Calculated properties

| formula | case | method | remark | change in the ferromagnetic slab's spin moment on coating [μB per molecule] |
|---|---|---|---|---|
| Co(0001) (clean surface) | ordered monolayer of the sulfonic acid C12H26O3S (R-SO3H → RSO3* + ½ H2, R = dodecyl), molecular coverage 4.76 nm⁻², 1 per periodic cell | optB88-vdW on rev-vdW-DF2 geometries | not checked against measurements; uncertain by about 0.2 μB | 0.0 |